r2SCAN+rVV10//rev-vdW-DF2 predicts that CHCNH2/NiSi(111) with mixed Ni/Si termination (remark: the same calculation in rev-vdW-DF2 missed its lab check on binding energies) has a harmonic ΔG_ads at 200 °C, 10 Pa of -2.12 eV, a harmonic ΔG_ads at 300 °C, 10 Pa of -1.83 eV and a harmonic ΔG_ads at 400 °C, 10 Pa of -1.55 eV.